Calculations on wurtzite AlAs (P6$_{3}$mc) ((0001)-plane biaxial strain: +3%, cell clamped out of plane) with PBE yield a strain energy per atom of 20.78 meV atom⁻¹ and a ⟨σ$_{∥}$⟩ (tension positive) of 4.422 GPa.
With PBEsol, we obtain for AsGaPTl (P3m1) (uniaxial strain ε = +2% along [0001]) a strain energy per atom of 3.398 meV atom⁻¹ and an axial stress under uniaxial loading (tensile positive) of 2.253 GPa.
With CHGNet 0.3.0 (machine-learned potential), we obtain for As$_{3}$Ga$_{3}$In$_{2}$P$_{2}$ (Imm2) (uniaxially strained by -4.5% along [001], zero transverse strain) a strain energy per atom of 9.860 meV atom⁻¹ and an axial stress under uniaxial loading (tensile positive) of -2.900 GPa.
With PET-OMat-S (machine-learned potential), we obtain for Ba$_{4}$HfO$_{12}$Ti$_{2}$Zr (I4/mmm) (-0.5% equibiaxial strain in (001)) a strain energy per atom of 0.705 meV atom⁻¹ and a ⟨σ$_{∥}$⟩ (tension positive) of -1.637 GPa.
With PBE, we obtain for ScIn2GaO6 (R3) (+2.4% biaxial strain in the (0001) plane) a strain energy per atom of 13.17 meV atom⁻¹ and a ⟨σ$_{∥}$⟩ (tension positive) of 7.521 GPa.
With PET-MAD-S 1.6+D3(BJ) (machine-learned potential), we obtain for C$_{3}$PbSi$_{2}$ (Imm2) (uniaxially strained by +2.4% along [010], zero transverse strain) a strain energy per atom of 8.712 meV atom⁻¹ and an axial stress under uniaxial loading (tensile positive) of 9.080 GPa.
Calculations on Nb2CN (R-3m) (+3.6% biaxial strain in the (0001) plane, other dimensions held) with SevenNet-l3i5 (machine-learned potential) yield a strain energy per atom of 51.51 meV atom⁻¹ and a ⟨σ$_{∥}$⟩ (tension positive) of 18.91 GPa.
With PET-OMat-S (machine-learned potential), we obtain for In2GaAlP4 (P-4m2) (+0.5% biaxial strain in the (001) plane) a strain energy per atom of 0.378 meV atom⁻¹ and a ⟨σ$_{∥}$⟩ (tension positive) of 0.514 GPa.
Calculations on Hf$_{3}$N$_{6}$Nb$_{2}$Zr (P3m1) (+2.4% equibiaxial strain in (0001)) with PBE (remark: doubtful) yield a strain energy per atom of 15.99 meV atom⁻¹.
With PET-OMat-S (machine-learned potential), we obtain for ordered Mg$_{0.25}$Zn$_{0.75}$Te (Amm2) (+0.75% equibiaxial strain in (001)) a strain energy per atom of 0.518 meV atom⁻¹ and a ⟨σ$_{∥}$⟩ (tension positive) of 0.359 GPa.
Calculations on Al$_{5}$Ni$_{2}$ (I4/mmm) (uniaxial strain ε = +2.4% along [110]) with EAM (force field) yield a strain energy per atom of 2.333 meV atom⁻¹ and an axial stress under uniaxial loading (tensile positive) of 2.348 GPa.
With MACE-MPA-0 (machine-learned potential), we obtain for an isolated sheet of CdO$_{4}$Sn$_{3}$ (ε$_{yy}$ = +2%, other strain components zero, y in-plane and ⊥ shortest lattice vector) a strain energy per atom of 2.589 meV atom⁻¹ and a 2D uniaxial stress σ (positive in tension) of 1.042 N/m.